When the (20-3) surface of Mg3In4Se9 (C2) is calculated with r2SCAN+rVV10, the surface energy σ is 0.65 J/m^2.
We ran r2SCAN+rVV10 on monoclinic NaSr4GaAs2Te3(103) (C2/c, no. 15) and found that its surface energy σ is 0.42 J/m^2.
We ran r2SCAN on trigonal PtSn4Te2(0001) (P-3m1, no. 164) and found that its surface energy σ is 0.08 J/m^2.
When monoclinic Sm3Ru2Ge4(100) (C2/m, no. 12) is calculated with r2SCAN, the surface energy σ is 1.24 J/m^2.